{"compound": "TlCu2Se2", "space_group": "I4/mmm", "method": "r2SCAN+rVV10", "total magnetic moment per atom [μB per atom]": 0.00}
{"compound": "tetragonal Cl₄MnSr", "space_group": "#88", "method": "r2SCAN+U+rVV10", "compression modulus [GPa]": 37}
{"compound": "α-Cu3V2O8", "space_group": "P-1", "method": "DFT-HSE06", "remark": "relaxed again to a b axis 7% longer than its try's", "wavenumber of the most intense infrared band (HSE06) [cm-1]": 711, "maximum IR mode intensity calculated with HSE06 [km/mol per formula unit]": 3186, "HSE06 total integrated infrared absorption intensity per unit volume [km/mol per Å³]": 65.08, "relative contribution of the most intense peak to the total infrared intensity at the HSE06 level [%]": 30, "frequency of the highest optical mode at Γ calculated with the HSE06 hybrid functional, neglecting LO–TO splitting [cm-1]": 941}
{"compound": "BaSi7P10", "space_group": "P1", "method": "r2SCAN+rVV10", "ΔE_f [eV atom⁻¹]": -0.38}
{"compound": "Sc3PdGa3", "space_group": "Cmcm", "method": "DFT-r2SCAN", "compression modulus [GPa]": 96}
{"compound": "rhombohedral GeSb₂Te₄", "space_group": "#160", "method": "HSE06+D3", "remark": "without spin-orbit coupling", "theoretical energy gap [eV]": 0.20}
{"compound": "mitrofanovite Pt3Te4", "space_group": "R-3m", "method": "r2SCAN+D4", "intermediate principal plasma energy normalized to the largest": 1, "integrated solar absorptance A_sol of an optically flat surface [%]": 36, "polarization-dependent reflectance difference (1064 nm) [points]": 5}
{"compound": "tetragonal ordered In₀.₅Al₀.₅P (001)", "space_group": "#115", "method": "DFT-r2SCAN", "surface energy per unit area [J/m^2]": 1.13}
{"compound": "trigonal AuPt₂", "space_group": "#164", "method": "the Boltzmann equation for a metal (r2SCAN, scaled by Ziman's formula, with PBEsol's spin-orbit correction)", "phonon contribution to the resistivity at 77 K from Ziman's formula with the r2SCAN functional and any spin-orbit coupling (SOC) correction [uOhm cm]": 2.50}
{"compound": "triclinic Ca₄O₂₀Si₄Sn₃Ti", "space_group": "#2", "method": "DFT-HSE06", "volumetric mass density [g cm⁻³]": 4.27, "E_compound − E_competing phases [meV per atom]": 3}
{"compound": "monoclinic OsTi₅", "space_group": "#12", "method": "DFT-r2SCAN", "compression modulus [GPa]": 148}
{"compound": "CoSeO4·H2O", "space_group": "C2/c", "method": "r2SCAN+rVV10", "total magnetic moment per atom [μB per atom]": 0.00}
{"compound": "ZnScGaO4", "space_group": "R3m", "method": "the Bethe-Salpeter equation (on r2SCAN's bands)", "BSE-calculated electron–hole binding energy of the lowest-lying spin-singlet exciton [eV]": 0.333, "oscillator strength of the first bright exciton along its strongest polarization direction [per nm³]": 1.1, "total oscillator strength f_tot of the first bright exciton [per nm³]": 0.73, "energy of the first non-dark singlet exciton relative to the lowest singlet [meV]": 0.000, "first bright exciton energy above S_1 [meV]": 0.000}
{"compound": "orthorhombic Ge₃Ni₂Sc₂", "space_group": "#63", "method": "DFT-r2SCAN", "average volume per atom [Å3/atom]": 15.7}
{"compound": "tetragonal GaTaZn₂", "space_group": "#123", "method": "DFT-r2SCAN", "theoretical energy gap [eV]": 0.00}
{"compound": "cubic Al₂NSc₆", "space_group": "#225", "method": "DFT-r2SCAN", "average volume per atom [Å3/atom]": 19.4}